First-principles data

* BaCa3Ag4Sn4 in C2: MS2 (remark: doubtful: it includes the strain energy of another functional's geometry) enthalpy of mixing ΔH_mix from the Imm2 end members BaAgSn and CaAgSn 19.01 meV atom⁻¹